DFT results

When Y2Au4Zn3 (Cmce) is calculated with DFT-r2SCAN, the bare conduction-electron plasma energy Ep is 3.60 eV, the unscreened plasma energy (minimum over polarisation directions) is 3.34 eV, the energy of the lowest plasmon mode is 11.90 eV, the −ε′/ε″ (633 nm) is 0.62, the solar absorptance αs (opaque) is 33 % and the VLT (10 nm film) is 27 %.

When monoclinic WFe₂Ni₂ (C2/m, monoclinic) is calculated with DFT-r2SCAN, the g(EF) is 0.56 per eV per atom.